Computed values

perovskite YCrO3, ferromagnetic (001) sheets with alternating magnetization
functional: AM05
net spin moment: 0.00 Bohr magnetons per atom

Fe2TiO5 in Cmcm, -1.5% biaxial strain in the (100) plane
functional: DFT-PBEsol
net spin moment: 0.00 Bohr magnetons per atom

Ti3TaCo8 in R3m
functional: DFT-PBEsol
remark: doubtful
net spin moment: 0.07 Bohr magnetons per atom

Ca3Mn2TiO8 in P1
functional: PBE+U
net spin moment: 0.29 Bohr magnetons per atom